{"compound": "RbNbSe₃", "space_group": "P2₁2₁2₁, orthorhombic", "system": "temperature: 600, bands: hse06, doping: 19", "method": "Boltzmann transport with scattering in proportion to the density of states (r²SCAN's bands fitted to HSE06's, with spin-orbit coupling)", "Seebeck coefficient α at 600 K for 10¹⁹ cm⁻³ electron doping with relaxation time τ ∝ 1/DOS [μV K⁻¹]": -422, "thermoelectric power for 10¹⁹ holes/cm³ at 600 K in the DOS scattering model [μV K⁻¹]": 384}